Calculated properties

| crystal | space group | system | theory | remark | result |
|---|---|---|---|---|---|
| GaPPt$_5$ | P4/mmm | - | rev-vdW-DF2 | - | average DOS within approximately ±0.2 eV of the Fermi level 0.170 states/eV per atom |
| Bi$_2$HfRu$_2$Zr | P-4m2 | constrained to the HfZrRu$_2$Sb$_2$ lattice | GGA-PBEsol | - | average DOS within approximately ±0.2 eV of the Fermi level 1.222 states/eV per atom |
| Au$_2$GaMn | Fm-3m | -1.2% [110] uniaxial strain | SCAN+rVV10 | - | average DOS within approximately ±0.2 eV of the Fermi level 0.355 states/eV per atom; Fermi-surface average of v$_F$ 9.542 10⁵ m/s; spin polarisation in the vicinity of the Fermi level -20.33 %; max. atomic spin moment m$_s$ 4.118 Bohr magnetons |
| PtRu | P4/mmm | shear strain of +1.8% between the [100] and [001] directions | r²SCAN | - | average DOS within approximately ±0.2 eV of the Fermi level 1.323 states/eV per atom; Fermi-surface average of v$_F$ 4.903 10⁵ m/s; strain energy E$_s$ 3.208 meV per atom; shear component of the stress tensor 3.884 GPa |
| As$_2$BiSb | R3m | -0.5% [1-100] uniaxial strain | HSEsol | - | average DOS within approximately ±0.2 eV of the Fermi level 0.105 states/eV per atom |
| CaY3Pt4Cd2 | C2 | - | r²SCAN | - | average DOS within approximately ±0.2 eV of the Fermi level 0.522 states/eV per atom |
| CGa$_2$Mn$_2$Y | P4/mmm | - | HISS | - | average DOS within approximately ±0.2 eV of the Fermi level 0.299 states/eV per atom; spin polarisation in the vicinity of the Fermi level -10.92 %; max. atomic spin moment m$_s$ 3.510 Bohr magnetons |
| K2ZrRuO6 | Fm-3m | - | r²SCAN | doubtful: a missing or small moment may come from starting with too little spin, or none | average DOS within approximately ±0.2 eV of the Fermi level 0.508 states/eV per atom |
| Ge$_2$LaPdZn | I-4m2 | +2% biaxial strain in (110), no Poisson relaxation | GGA-PBEsol | - | average DOS within approximately ±0.2 eV of the Fermi level 0.259 states/eV per atom; strain energy E$_s$ 10.66 meV per atom; avg. in-plane stress (+ = tension) 4.314 GPa |
| AgInSn$_8$ | C222 | constrained to the AgAuSn$_8$ lattice | HSE | - | average DOS within approximately ±0.2 eV of the Fermi level 0.437 states/eV per atom |
| AgBiGe | P3m1 | - | HSE03+SOC | - | average DOS within approximately ±0.2 eV of the Fermi level 0.343 states/eV per atom; Fermi-surface average of v$_F$ 8.527 10⁵ m/s |
| CoS | P63/mmc | on the lattice of TaS | TPSS | - | average DOS within approximately ±0.2 eV of the Fermi level 1.605 states/eV per atom; Fermi-surface average of v$_F$ 1.650 10⁵ m/s; spin polarisation in the vicinity of the Fermi level -31.37 %; max. atomic spin moment m$_s$ 1.490 Bohr magnetons |
| YAg | Pm-3m | - | BLYP | - | average DOS within approximately ±0.2 eV of the Fermi level 0.683 states/eV per atom; Fermi-surface average of v$_F$ 5.261 10⁵ m/s; free-carrier plasma energy averaged over all directions 4.631 eV; ρ$_{0λ}$ averaged over transport directions 13.33 10⁻¹⁶ Ω m² |
| Ir$_2$TaZr$_5$ | P-4m2 | - | AM05 | - | average DOS within approximately ±0.2 eV of the Fermi level 1.121 states/eV per atom |
| CaIn$_3$ | Pm-3m | - | GGA-PBEsol | - | average DOS within approximately ±0.2 eV of the Fermi level 0.459 states/eV per atom; VRH shear modulus G 25.29 GPa; Young's modulus E in the Hill approximation 63.55 GPa; C$_{11}$ 70.95 GPa; C$_{12}$ 29.70 GPa; C$_{44}$ 28.99 GPa |
| Si4Ge3Sn | R3m | - | rev-vdW-DF2 | - | average DOS within approximately ±0.2 eV of the Fermi level 0.081 states/eV per atom |